Calculated properties

Crystal, Case, Theory, Remark, Breaking N-N bond distance [Å], N-N Mayer bond order (breaking bond), Ir-N distance of the shorter forming bond [Å], Mayer bond order of the shorter incipient Ir-N bond, r(Ir–N) of the longer forming bond [Å], "Mayer bond order, Ir-N, longer of the forming bonds"
transition state of the gas-phase oxidative addition Ir(hfac)(CO)2 + N2H4 → Ir(hfac)(NH2)2(CO)2, singlet path; hfac: hexafluoroacetylacetonate, ωB97X-D3(BJ), spin-contaminated, 2.04, 0.56, 2.00, 0.80, 2.23, 0.50